Formula, Space group, System, Functional, Substitution energy [eV]
Al5Ba5P, P-6m2, "Y_Ba (9-fold site), 1 in 15", r2SCAN+SOC, 0.49